Simulation summary

## YSc4InN6 (Cm), +1.2% [010]/[001] shear strain
GGA-PBEsol results
lowest optical phonon at the zone centre (negative if imaginary): 119.4 cm⁻¹

## TaNbO5 (Pm), +2% uniaxial strain parallel to [100]
GGA-PBEsol results
remark: doubtful
mean electron mass: 0.72 electron masses

## La2Ru6InSi3 (Pmm2)
MACE-MPA-0 (machine-learned potential) results
remark: doubtful: it relaxed to a cell whose proportions differ from the given one's by over 8%; without LO-TO splitting
top optical phonon: 375 cm⁻¹

## AuPd (P63/mmc)
MACE-MPA-0 (machine-learned potential) results
energy of formation: 0.29 eV per atom